Relaxed structures from a DFT study of a regular O atom near the interface of SiO2 on Si0.5Ge0.5(001) strained to Si

They can include metastable forms and reference structures, such as a clean host or a free molecule. Learned potentials proposed many of the starting structures, and made any amorphous part.

A reaction's end (Ge44H7O69Si89, charge +1), relaxed in HSE06:
209
Lattice="10.8886 0 0 0 10.8886 0 0.5626 0.159 30.5215" pbc="T T T"
O 2.875 8.149 0.157
O 8.379 2.667 0.275
Si 4.401 4.153 0.631
Si 1.702 7.076 0.597
Si 3.942 9.311 0.64
Si 1.324 1.217 0.711
Si 9.144 9.099 0.749
Si 7.285 1.539 0.769
Si 7.511 7.34 0.773
Si 9.449 3.778 0.853
Si 2.811 5.396 1.878
Ge 5.63 8.22 1.949
Ge 5.716 2.793 2.047
Si 8.313 5.487 2.009
Ge 0.141 8.223 1.965
Si 2.807 10.857 2.015
Si 8.281 10.813 2.118
Ge 0.12 2.625 2.174
Ge 4.212 6.76 3.312
Ge 4.215 1.38 3.356
Si 1.544 4.077 3.393
Ge 9.715 6.786 3.429
Si 1.49 9.537 3.438
Si 7.019 4.151 3.473
Si 6.885 9.546 3.484
Ge 9.627 1.257 3.554
Si 2.88 8.166 4.743
Si 2.892 2.759 4.787
Si 8.324 2.755 4.846
Ge 0.175 5.385 4.843
Ge 5.557 5.425 4.832
Si 8.31 8.187 4.79
Ge 0.145 10.798 4.928
Ge 5.531 10.891 4.863
Ge 1.552 1.374 6.217
Ge 6.966 1.384 6.237
Si 4.195 4.076 6.235
Si 9.665 4.058 6.245
Ge 1.571 6.802 6.206
Ge 6.978 6.816 6.216
Si 4.156 9.504 6.212
Si 9.61 9.477 6.27
Ge 5.589 2.762 7.646
Si 2.867 5.411 7.634
Si 8.303 5.396 7.605
Ge 0.152 8.158 7.627
Ge 5.579 8.208 7.621
Si 2.842 10.845 7.617
Si 8.287 10.856 7.636
Ge 0.158 2.734 7.651
Ge 4.185 1.347 9.005
Si 1.548 4.067 9.041
Si 6.99 4.085 9.043
Ge 4.199 6.806 9.041
Ge 9.649 6.756 9.014
Si 1.513 9.518 9.028
Si 6.948 9.54 9.044
Ge 9.631 1.344 9.051
Si 2.885 2.731 10.43
Ge 5.596 5.407 10.437
Ge 11.033 5.373 10.433
Si 2.86 8.214 10.437
Si 8.298 8.158 10.375
Ge 11.02 10.828 10.449
Ge 5.553 10.883 10.442
Si 8.302 2.745 10.46
Ge 1.567 1.324 11.829
Si 4.224 4.06 11.836
Ge 1.543 6.776 11.815
Ge 6.984 6.809 11.833
Si 9.59 9.475 11.79
Ge 6.913 1.395 11.871
Si 9.664 4.059 11.86
Si 4.168 9.57 11.856
Ge 11.063 2.693 13.223
Si 2.932 5.424 13.209
Si 8.305 5.393 13.234
Ge 10.972 8.125 13.174
Ge 5.587 8.242 13.193
Si 8.221 10.785 13.159
Si 2.868 10.88 13.329
Ge 5.543 2.785 13.358
Ge 9.615 1.219 14.488
Si 1.655 4.027 14.568
Ge 4.292 6.82 14.619
Si 1.45 9.438 14.559
Si 7.004 4.135 14.717
Ge 9.557 6.839 14.671
Si 6.912 9.538 14.669
Ge 4.161 1.402 14.839
Ge 10.879 5.15 15.766
Si 8.308 2.588 15.912
Si 2.843 8.175 15.941
Si 10.944 10.716 15.871
Ge 5.851 5.707 16.125
Si 8.243 8.239 16.099
Si 3.013 3.016 16.241
Ge 5.61 10.879 16.179
O 1.091 0.866 16.602
H 0.878 5.854 16.976
Si 9.998 3.509 17.197
Si 7.31 1.128 17.435
Si 4.287 4.587 17.374
Si 3.996 9.59 17.373
Si 9.455 9.737 17.366
Si 2.048 6.73 17.576
Si 0.784 1.988 17.728
O 2.238 2.712 17.702
Ge 6.965 7.167 17.811
O 8.424 10.905 17.904
O 3.168 5.654 17.99
H 3.051 10.52 18.047
H 9.624 4.128 18.474
O 5.082 3.933 18.623
O 6.873 2.001 18.734
O 10.039 8.936 18.669
O 1.19 7.257 18.821
Si 5.359 8.558 18.919
O 11.209 1.228 19.067
Si 6.381 3.387 19.407
O 7.598 4.469 19.44
O 9.649 6.417 19.486
Si 10.665 7.691 19.497
Si 8.066 6.016 19.692
O 5.934 9.869 19.732
O 4.771 7.541 20.061
Si 10.949 1.273 20.663
O 5.89 3.1 20.895
O 9.364 1.228 21.029
O 11.039 8.184 20.977
O 0.717 2.644 21.159
Si 5.661 10.43 21.238
O 4.664 0.805 21.3
O 7.795 6.317 21.267
O 0.727 10.812 21.272
O 3.299 3.006 21.514
Si 4.598 7.687 21.675
Si 4.743 2.358 21.757
O 7.069 10.922 21.819
O 1.628 5 21.909
Si 10.951 9.488 21.934
O 3.075 7.294 22.021
Si 8.61 0.3 22.138
Si 1.823 3.382 22.071
O 4.973 9.216 22.066
O 9.374 9.765 22.169
O 5.572 6.694 22.477
Si 7.059 6.117 22.71
Si 2.353 6.104 22.845
O 7.007 4.562 23.166
O 5.237 2.541 23.284
O 0.805 9.203 23.322
O 8.722 1.008 23.569
O 1.555 2.843 23.561
O 3.49 5.278 23.639
O 1.349 6.725 23.932
O 7.757 6.971 23.887
Si 6.218 3.514 24.132
H 1.98 3.25 24.32
Si 0.688 8.089 24.485
O 10.046 7.776 24.793
Si 8.094 1.227 25.033
O 7.208 2.579 24.991
O 5.342 4.374 25.181
Si 3.925 5.132 25.178
Si 8.614 7.236 25.236
O 7.201 10.816 25.442
O 2.748 4.215 25.818
O 1.401 8.627 25.806
O 4.049 6.58 25.858
O 9.334 1.451 26.038
O 8.758 5.833 26.043
O 7.969 8.382 26.185
O 5.454 8.831 26.216
Si 6.891 9.565 26.435
H 2.842 10.623 26.389
O 0.785 2.675 26.672
Si 4.564 7.673 26.937
Si 2.171 9.453 26.961
Si 2.054 3.563 27.124
Si 10.18 2.238 27.158
O 9.396 3.622 27.5
Si 9.003 5.198 27.512
O 3.281 8.422 27.579
O 3.157 2.632 27.84
O 5.328 4.166 27.934
O 6.915 10.182 27.937
O 5.437 6.847 28.031
O 1.64 4.765 28.105
O 1.108 9.956 28.075
O 10.215 6.04 28.212
O 5.404 1.469 28.281
O 7.634 5.368 28.346
O 10.369 1.185 28.381
Si 4.598 2.843 28.532
Si 6.051 5.462 28.608
Si 6.173 0.242 29.015
Si 0.607 5.532 29.071
Si 11.029 10.763 29.084
O 9.92 9.744 29.696
O 1.437 6.713 29.795
O 5.115 10.228 29.846
H 7.776 7.26 29.868
O 7.265 0.916 29.987
O 4.425 3.16 30.112
O 10.923 4.483 30.145
H 2.49 2.25 30.233
O 5.776 5.394 30.211
O 0.948 0.326 30.403

A reaction's end (Ge44H7O69Si89, charge +1), relaxed in HSE06:
209
Lattice="10.8886 0 0 0 10.8886 0 0.5626 0.159 30.5215" pbc="T T T"
O 2.872 8.153 0.151
O 8.378 2.67 0.273
Si 4.405 4.156 0.634
Si 1.701 7.08 0.597
Si 3.941 9.314 0.639
Si 1.327 1.225 0.714
Si 7.285 1.542 0.772
Si 7.513 7.347 0.779
Si 9.147 9.106 0.757
Si 9.447 3.783 0.852
Si 2.812 5.401 1.879
Si 8.316 5.493 2.013
Ge 0.144 8.228 1.97
Ge 5.629 8.227 1.953
Si 2.809 10.862 2.016
Ge 5.719 2.797 2.053
Si 8.282 10.82 2.123
Ge 0.119 2.632 2.175
Ge 4.212 6.768 3.316
Ge 4.216 1.385 3.361
Si 1.544 4.085 3.397
Ge 9.718 6.792 3.436
Si 1.493 9.545 3.442
Si 7.021 4.158 3.479
Si 6.885 9.554 3.49
Ge 9.627 1.267 3.559
Si 2.893 2.767 4.791
Ge 5.559 5.434 4.836
Si 2.882 8.175 4.75
Si 8.311 8.194 4.796
Si 8.326 2.766 4.855
Ge 0.179 5.395 4.853
Ge 0.147 10.808 4.931
Ge 5.533 10.899 4.871
Ge 1.553 1.383 6.224
Ge 6.968 1.394 6.247
Si 4.196 4.085 6.239
Ge 1.575 6.815 6.218
Ge 6.979 6.824 6.223
Si 4.157 9.513 6.221
Si 9.667 4.069 6.257
Si 9.612 9.487 6.273
Si 2.874 5.422 7.643
Si 8.304 5.408 7.617
Ge 0.153 8.174 7.637
Ge 5.582 8.216 7.63
Si 2.843 10.855 7.627
Si 8.293 10.866 7.642
Ge 0.164 2.744 7.662
Ge 5.59 2.776 7.653
Ge 4.185 1.363 9.011
Ge 9.651 6.772 9.025
Si 1.513 9.533 9.044
Si 6.954 9.55 9.049
Ge 9.636 1.353 9.061
Si 1.552 4.082 9.05
Si 6.988 4.098 9.057
Ge 4.207 6.813 9.055
Si 2.893 2.751 10.441
Ge 11.037 5.388 10.441
Si 2.856 8.215 10.444
Si 8.302 8.173 10.39
Ge 5.559 10.896 10.439
Si 8.307 2.757 10.466
Ge 5.605 5.422 10.466
Ge 11.028 10.85 10.473
Ge 1.543 6.782 11.836
Si 9.596 9.487 11.808
Si 4.171 9.579 11.841
Ge 1.569 1.366 11.85
Ge 6.917 1.406 11.871
Si 4.223 4.077 11.863
Si 9.665 4.075 11.867
Ge 7.007 6.817 11.863
Ge 11.072 2.747 13.25
Si 2.911 5.42 13.249
Ge 10.962 8.123 13.195
Ge 5.584 8.255 13.187
Si 8.226 10.806 13.167
Si 8.34 5.409 13.273
Si 2.878 10.894 13.309
Ge 5.563 2.799 13.366
Ge 9.612 1.266 14.482
Si 1.462 9.457 14.532
Ge 4.273 6.852 14.618
Si 1.597 4.085 14.652
Si 7.026 4.143 14.736
Ge 9.625 6.794 14.735
Si 6.91 9.544 14.659
Ge 4.177 1.399 14.816
Si 10.945 10.74 15.822
Si 8.375 2.649 15.959
Si 2.822 8.21 15.956
Ge 11.077 5.376 16.078
Ge 5.827 5.711 16.109
Si 8.238 8.223 16.067
Si 3.012 2.983 16.211
Ge 5.633 10.897 16.17
O 1.078 0.863 16.604
Si 10.074 3.587 17.251
Si 4.257 4.569 17.332
Si 1.88 6.523 17.266
Si 9.452 9.739 17.291
Si 7.346 1.143 17.426
Si 3.997 9.625 17.365
Si 0.807 1.993 17.728
O 2.292 2.656 17.704
Ge 6.937 7.173 17.784
O 3.082 5.619 17.894
O 8.446 10.895 17.908
H 3.076 10.563 18.063
O 5.038 3.944 18.613
H 9.648 4.003 18.599
O 10.137 8.889 18.552
O 6.845 1.99 18.728
O 1.216 7.084 18.87
Si 5.339 8.559 18.893
O 11.222 1.222 19.067
Si 6.334 3.376 19.384
O 7.551 4.461 19.43
O 9.604 6.409 19.476
Si 10.586 7.677 19.481
H 1.873 6.968 19.58
Si 8 6.009 19.666
O 5.947 9.83 19.75
O 4.694 7.545 20.023
Si 10.93 1.257 20.65
O 5.842 3.089 20.875
O 11.076 8.177 20.917
O 9.343 1.18 21.01
O 0.669 2.627 21.188
O 7.772 6.319 21.25
Si 5.648 10.398 21.244
O 4.657 0.777 21.298
O 0.722 10.799 21.265
O 3.26 2.957 21.525
Si 4.564 7.666 21.642
Si 4.719 2.332 21.748
O 1.615 4.975 21.904
Si 10.955 9.472 21.912
O 7.053 10.872 21.851
O 3.032 7.243 21.963
Si 8.603 0.251 22.128
Si 1.792 3.351 22.085
O 4.93 9.188 22.059
O 9.371 9.711 22.121
O 5.536 6.666 22.433
Si 7.028 6.104 22.688
Si 2.344 6.069 22.851
O 6.986 4.547 23.133
O 5.221 2.52 23.271
O 0.809 9.159 23.29
O 8.754 0.942 23.563
O 1.523 2.845 23.584
O 3.492 5.26 23.635
O 1.348 6.701 23.936
O 7.704 6.956 23.88
Si 6.215 3.492 24.107
H 1.968 3.243 24.338
Si 0.664 8.062 24.473
O 10.013 7.75 24.726
O 7.228 2.559 24.937
Si 8.11 1.206 25.016
O 5.348 4.348 25.167
Si 3.936 5.115 25.176
Si 8.588 7.222 25.215
O 7.203 10.81 25.44
O 2.753 4.209 25.819
O 4.068 6.57 25.838
O 1.347 8.61 25.802
O 9.344 1.45 26.023
O 8.752 5.827 26.027
O 7.968 8.377 26.169
O 5.453 8.83 26.217
H 2.814 10.596 26.346
Si 6.891 9.561 26.435
O 0.786 2.679 26.675
Si 4.56 7.666 26.927
Si 2.144 9.436 26.944
Si 2.057 3.562 27.131
Si 10.179 2.238 27.153
O 9.387 3.619 27.486
Si 9.001 5.197 27.502
O 3.26 8.404 27.547
O 3.16 2.631 27.844
O 5.328 4.166 27.929
O 6.919 10.18 27.934
O 5.426 6.844 28.028
O 1.644 4.77 28.104
O 1.1 9.953 28.064
O 10.218 6.037 28.192
O 5.409 1.468 28.276
O 7.632 5.375 28.333
O 10.363 1.182 28.371
Si 4.603 2.841 28.534
Si 6.049 5.463 28.606
Si 6.176 0.241 29.015
Si 0.604 5.536 29.068
Si 11.029 10.765 29.082
O 9.923 9.749 29.701
O 1.431 6.718 29.794
O 5.115 10.226 29.84
H 7.781 7.266 29.873
O 7.266 0.917 29.988
O 4.436 3.159 30.112
O 10.912 4.486 30.134
H 2.496 2.266 30.244
O 5.779 5.394 30.207
O 0.961 0.338 30.388

A reaction's end (Ge44H7O69Si89, charge +1), relaxed in r2SCAN:
209
Lattice="10.8886 0 0 0 10.8886 0 0.5626 0.159 30.5215" pbc="T T T"
O 2.864 8.156 0.138
O 8.38 2.665 0.252
Si 4.391 4.145 0.626
Si 1.691 7.082 0.583
Si 3.935 9.318 0.623
Si 1.314 1.234 0.706
Si 9.132 9.098 0.737
Si 7.283 1.541 0.758
Si 9.449 3.781 0.835
Si 7.496 7.343 0.751
Si 2.796 5.392 1.865
Ge 5.619 8.225 1.937
Ge 5.717 2.797 2.04
Si 8.308 5.492 1.988
Ge 0.134 8.228 1.955
Si 2.809 10.873 2
Si 8.277 10.816 2.11
Ge 0.108 2.633 2.172
Ge 4.204 6.76 3.299
Ge 4.217 1.385 3.351
Si 1.533 4.08 3.391
Ge 9.709 6.787 3.418
Si 1.486 9.546 3.422
Ge 9.621 1.259 3.548
Si 7.018 4.154 3.464
Si 6.877 9.548 3.477
Si 2.874 8.169 4.733
Si 2.888 2.761 4.781
Si 8.32 2.757 4.843
Ge 0.166 5.391 4.84
Ge 5.553 5.428 4.822
Si 8.305 8.186 4.785
Ge 0.142 10.802 4.921
Ge 5.528 10.892 4.86
Ge 1.548 1.376 6.213
Ge 6.961 1.386 6.235
Si 4.194 4.078 6.23
Si 9.661 4.06 6.245
Ge 1.565 6.808 6.201
Ge 6.973 6.817 6.211
Si 4.153 9.505 6.207
Si 9.609 9.478 6.264
Ge 5.584 2.764 7.646
Si 2.863 5.415 7.629
Si 8.297 5.399 7.606
Ge 0.149 8.16 7.628
Ge 5.576 8.208 7.619
Si 2.838 10.848 7.616
Si 8.284 10.858 7.633
Ge 0.157 2.735 7.651
Ge 4.182 1.348 9.006
Si 1.545 4.069 9.042
Si 6.984 4.087 9.046
Ge 4.197 6.806 9.039
Ge 9.646 6.758 9.016
Si 1.51 9.52 9.031
Si 6.945 9.541 9.044
Ge 9.63 1.343 9.05
Si 2.884 2.732 10.435
Ge 5.59 5.409 10.443
Ge 11.03 5.373 10.436
Si 2.86 8.213 10.44
Si 8.297 8.159 10.379
Ge 5.551 10.883 10.444
Si 8.302 2.744 10.461
Ge 11.018 10.83 10.455
Ge 1.565 1.326 11.835
Si 4.223 4.062 11.846
Ge 1.542 6.774 11.817
Ge 6.982 6.809 11.838
Si 9.591 9.475 11.798
Ge 6.913 1.394 11.87
Si 9.664 4.057 11.866
Si 4.172 9.567 11.862
Ge 11.063 2.691 13.234
Si 2.925 5.425 13.223
Si 8.303 5.394 13.241
Ge 10.973 8.119 13.18
Ge 5.591 8.242 13.205
Si 8.219 10.79 13.165
Si 2.868 10.881 13.335
Ge 5.548 2.786 13.363
Ge 9.612 1.218 14.497
Si 1.646 4.029 14.588
Ge 4.293 6.82 14.629
Si 1.449 9.432 14.563
Si 7.008 4.133 14.729
Ge 9.564 6.83 14.681
Si 6.917 9.539 14.681
Ge 4.166 1.407 14.843
Ge 10.874 5.149 15.801
Si 8.317 2.591 15.934
Si 10.948 10.716 15.876
Si 2.849 8.182 15.953
Ge 5.853 5.705 16.135
Si 8.263 8.243 16.109
Ge 5.617 10.889 16.188
Si 3.023 3.019 16.252
O 1.105 0.882 16.579
H 0.889 5.898 16.963
Si 10.007 3.503 17.234
Si 4.295 4.59 17.391
Si 4 9.604 17.379
Si 9.471 9.741 17.39
Si 7.316 1.128 17.455
Si 2.063 6.746 17.6
Si 0.799 1.976 17.735
O 2.256 2.704 17.722
Ge 6.975 7.172 17.812
O 8.429 10.903 17.931
O 3.175 5.657 18.013
H 3.054 10.531 18.062
H 9.633 4.094 18.525
O 5.083 3.931 18.645
O 10.054 8.95 18.705
O 6.881 1.994 18.763
O 1.211 7.267 18.855
Si 5.367 8.561 18.913
O 11.233 1.175 19.058
Si 6.389 3.389 19.426
O 7.604 4.474 19.45
O 9.661 6.415 19.487
Si 10.676 7.692 19.523
Si 8.072 6.025 19.694
O 5.949 9.868 19.735
O 4.764 7.54 20.049
Si 10.964 1.246 20.655
O 5.908 3.104 20.92
O 9.374 1.204 21.012
O 11.034 8.165 21.016
O 0.729 2.629 21.134
Si 5.67 10.425 21.245
O 4.675 0.804 21.311
O 7.801 6.335 21.271
O 0.741 10.795 21.291
O 3.31 3.006 21.513
Si 4.59 7.678 21.666
Si 4.754 2.358 21.771
O 7.078 10.913 21.832
O 1.624 4.994 21.889
O 3.062 7.296 22.016
Si 10.963 9.477 21.968
Si 8.62 0.302 22.146
Si 1.825 3.376 22.055
O 4.98 9.204 22.066
O 9.388 9.768 22.219
O 5.551 6.662 22.459
Si 7.048 6.113 22.705
Si 2.35 6.092 22.835
O 7.025 4.554 23.16
O 5.238 2.542 23.304
O 0.829 9.191 23.353
O 1.545 2.839 23.547
O 8.725 1.052 23.559
O 3.493 5.261 23.621
O 1.352 6.697 23.94
O 7.712 6.982 23.894
Si 6.23 3.522 24.141
H 1.984 3.237 24.308
Si 0.683 8.057 24.499
O 10.03 7.745 24.759
Si 8.098 1.234 25.032
O 7.211 2.589 25.018
O 5.362 4.408 25.179
Si 3.928 5.138 25.165
Si 8.596 7.226 25.23
O 7.207 10.81 25.416
O 2.763 4.204 25.807
O 4.027 6.594 25.842
O 1.363 8.568 25.851
O 9.338 1.434 26.045
O 8.733 5.818 26.033
O 7.979 8.378 26.192
O 5.457 8.834 26.194
H 2.804 10.595 26.337
Si 6.896 9.564 26.42
O 0.781 2.681 26.658
Si 4.563 7.68 26.922
Si 2.157 9.437 26.962
Si 2.054 3.564 27.113
Si 10.181 2.238 27.159
O 9.388 3.616 27.501
Si 8.99 5.193 27.507
O 3.291 8.434 27.584
O 3.143 2.622 27.84
O 5.303 4.171 27.923
O 6.925 10.184 27.922
O 5.441 6.852 28.013
O 1.643 4.78 28.083
O 1.12 9.964 28.088
O 10.203 6.043 28.198
O 5.406 1.468 28.252
O 10.377 1.198 28.393
O 7.625 5.354 28.352
Si 4.591 2.835 28.522
Si 6.038 5.462 28.6
Si 6.173 0.242 28.996
Si 0.602 5.539 29.053
Si 11.028 10.768 29.091
O 9.908 9.745 29.683
O 1.423 6.731 29.776
H 7.753 7.275 29.843
O 5.108 10.225 29.82
O 7.262 0.918 29.973
O 4.435 3.135 30.109
O 10.931 4.475 30.124
H 2.441 2.274 30.208
O 5.755 5.398 30.204
O 0.935 0.32 30.425

A reaction's end (Ge44H7O69Si89, charge +1), relaxed in r2SCAN:
209
Lattice="10.8886 0 0 0 10.8886 0 0.5626 0.159 30.5215" pbc="T T T"
O 2.867 8.158 0.137
O 8.383 2.667 0.256
Si 4.393 4.147 0.628
Si 1.692 7.085 0.584
Si 3.938 9.32 0.623
Si 1.315 1.239 0.704
Si 9.137 9.099 0.744
Si 7.285 1.542 0.759
Si 9.449 3.784 0.84
Si 7.502 7.345 0.757
Si 2.8 5.396 1.867
Ge 5.625 8.229 1.938
Ge 5.723 2.801 2.042
Si 8.314 5.495 1.995
Ge 0.14 8.232 1.96
Si 2.813 10.879 1.997
Si 8.282 10.82 2.113
Ge 0.113 2.638 2.174
Ge 4.21 6.765 3.299
Ge 4.222 1.389 3.352
Si 1.539 4.085 3.395
Ge 9.717 6.791 3.424
Si 1.494 9.554 3.422
Si 7.023 4.158 3.468
Si 6.884 9.552 3.48
Ge 9.628 1.264 3.55
Si 2.885 8.179 4.733
Si 2.897 2.767 4.783
Si 8.329 2.764 4.846
Ge 0.176 5.398 4.848
Ge 5.561 5.436 4.824
Si 8.314 8.193 4.789
Ge 0.153 10.81 4.922
Ge 5.537 10.9 4.863
Ge 1.557 1.383 6.216
Ge 6.972 1.395 6.238
Si 4.203 4.086 6.23
Ge 1.578 6.822 6.203
Ge 6.982 6.823 6.215
Si 4.162 9.512 6.211
Si 9.67 4.067 6.252
Si 9.621 9.487 6.265
Ge 5.598 2.777 7.647
Si 2.88 5.431 7.629
Si 8.307 5.408 7.613
Ge 0.161 8.172 7.632
Ge 5.589 8.217 7.623
Si 2.849 10.857 7.619
Si 8.301 10.87 7.634
Ge 0.17 2.744 7.656
Ge 4.194 1.361 9.004
Si 1.557 4.091 9.035
Ge 4.219 6.812 9.05
Ge 9.661 6.768 9.018
Si 1.521 9.532 9.038
Si 6.963 9.551 9.041
Ge 9.645 1.351 9.059
Si 6.995 4.096 9.056
Si 2.904 2.764 10.421
Ge 11.04 5.381 10.441
Si 2.87 8.215 10.439
Si 8.317 8.173 10.381
Ge 5.572 10.898 10.434
Si 8.318 2.757 10.468
Ge 5.617 5.423 10.467
Ge 11.035 10.844 10.47
Ge 1.572 1.387 11.819
Ge 1.55 6.782 11.823
Si 9.604 9.482 11.811
Si 4.192 9.577 11.838
Ge 6.928 1.403 11.871
Si 4.234 4.075 11.86
Si 9.676 4.07 11.88
Ge 7.033 6.816 11.858
Si 2.903 5.411 13.238
Ge 10.975 8.111 13.196
Ge 5.616 8.254 13.185
Si 8.232 10.802 13.174
Ge 11.074 2.722 13.258
Si 8.363 5.417 13.29
Si 2.903 10.94 13.269
Ge 5.578 2.804 13.367
Ge 9.618 1.239 14.507
Si 1.464 9.52 14.465
Si 1.614 4.055 14.647
Ge 4.317 6.805 14.591
Si 7.037 4.146 14.744
Si 6.936 9.532 14.678
Ge 4.199 1.4 14.821
Ge 9.649 6.801 14.773
Si 2.995 8.373 15.764
Si 10.959 10.719 15.864
Si 8.364 2.628 15.968
Ge 11.07 5.294 16.071
Ge 5.842 5.704 16.136
Si 8.269 8.231 16.112
Si 3.025 2.974 16.22
Ge 5.651 10.894 16.18
O 1.106 0.878 16.585
H 1.959 7.566 16.659
Si 10.051 3.543 17.281
Si 4.27 4.556 17.344
Si 4.009 9.647 17.393
Si 9.48 9.727 17.381
Si 7.349 1.138 17.457
Si 1.678 6.277 17.596
Si 0.813 1.973 17.744
O 2.287 2.673 17.715
Ge 6.943 7.176 17.803
O 3.11 5.624 17.907
O 8.459 10.906 17.936
H 3.043 10.587 18.021
O 5.034 3.919 18.626
H 9.637 3.993 18.621
O 10.083 8.914 18.678
O 6.847 1.979 18.759
O 1.109 7.058 18.871
Si 5.337 8.544 18.919
O 0.36 1.159 19.063
Si 6.336 3.372 19.413
O 7.544 4.462 19.438
O 9.569 6.402 19.51
Si 10.622 7.638 19.527
Si 7.987 6.013 19.696
O 5.928 9.846 19.742
O 4.736 7.522 20.053
Si 10.942 1.222 20.653
O 5.851 3.093 20.906
O 9.348 1.167 20.993
O 11.021 8.139 21
O 0.684 2.608 21.156
Si 5.642 10.406 21.25
O 4.646 0.784 21.305
O 7.719 6.326 21.27
O 0.719 10.771 21.29
O 3.263 2.975 21.525
Si 4.548 7.665 21.67
Si 4.713 2.337 21.769
O 7.05 10.89 21.843
O 1.588 4.973 21.895
O 3.018 7.278 22.011
Si 10.941 9.45 21.957
Si 8.599 0.272 22.137
Si 1.783 3.354 22.073
O 4.939 9.191 22.067
O 9.363 9.734 22.199
O 5.497 6.655 22.484
Si 6.993 6.1 22.715
Si 2.318 6.072 22.838
O 6.983 4.537 23.153
O 5.209 2.517 23.299
O 0.806 9.165 23.343
O 8.723 1.022 23.55
O 1.505 2.83 23.569
O 3.465 5.242 23.619
O 1.326 6.677 23.95
O 7.669 6.961 23.903
Si 6.201 3.497 24.135
H 1.95 3.231 24.324
Si 0.652 8.039 24.495
O 9.995 7.732 24.735
Si 8.094 1.219 25.021
O 7.198 2.567 24.997
O 5.335 4.377 25.178
Si 3.91 5.125 25.161
Si 8.57 7.21 25.227
O 7.207 10.795 25.414
O 2.742 4.204 25.814
O 4.028 6.585 25.828
O 1.32 8.555 25.852
O 9.332 1.437 26.035
O 8.725 5.804 26.031
O 7.962 8.361 26.197
O 5.443 8.834 26.198
H 2.786 10.571 26.311
Si 6.888 9.556 26.422
O 0.772 2.678 26.672
Si 4.551 7.672 26.915
Si 2.136 9.423 26.949
Si 2.047 3.56 27.124
Si 10.168 2.233 27.16
O 9.374 3.61 27.506
Si 8.984 5.189 27.509
O 3.268 8.416 27.568
O 3.143 2.62 27.843
O 5.304 4.17 27.924
O 6.924 10.181 27.921
O 5.428 6.849 28.01
O 1.645 4.776 28.097
O 1.115 9.966 28.084
O 10.203 6.038 28.192
O 5.408 1.468 28.254
O 10.359 1.188 28.39
O 7.621 5.363 28.353
Si 4.591 2.835 28.524
Si 6.034 5.464 28.6
Si 6.175 0.242 28.996
Si 0.599 5.541 29.056
Si 11.024 10.766 29.09
O 9.912 9.74 29.688
O 1.418 6.736 29.779
H 7.764 7.273 29.849
O 5.109 10.224 29.819
O 7.264 0.917 29.975
O 4.437 3.136 30.112
O 10.924 4.481 30.127
H 2.441 2.282 30.207
O 5.752 5.402 30.204
O 0.935 0.329 30.419
